Compound  Case  Functional  Remark  Result
SiI3N(CH3)2 adsorbed on C54-TiSi2(111) with Si termination  -  rev-vdW-DF2  this method missed its lab check  adsorption energy (negative if bound) -0.92 eV; formation energy (against CH4(g), NH3(g), SiH4(g), HI(g) and H2(g)) -1.58 eV
MeSO3H adsorbed on hydroxylated monoclinic HfO2(-111), with 2.3 terminal OH and 2.3 bridging OH per nm²  coverage 0.76 per nm², intact  HSE06-D3//r²SCAN+rVV10  not checked against measurements; at best metastable, as a reacted form is lower in r2SCAN+rVV10  adsorption energy (negative if bound) -1.50 eV
Ru(Me-amd)2(CO)2 adsorbed on Ru/Si-terminated CsCl-type RuSi(110)  Me-amd: N,N'-dimethylacetamidinate  optB88-vdW//rev-vdW-DF2  the same calculation in rev-vdW-DF2 missed its lab check  adsorption energy (negative if bound) -1.11 eV; formation energy (against Ru(s), CH4(g), NH3(g), H2O(g) and H2(g)) 11.57 eV
adsorbed O atom on the bare (111) surface of iridium  coverage 0.98 per nm²  vdW-DF2  the same calculation in r2SCAN+rVV10 missed its lab check  adsorption energy (negative if bound) -4.48 eV; adsorption energy (against half a free O2 molecule) -1.78 eV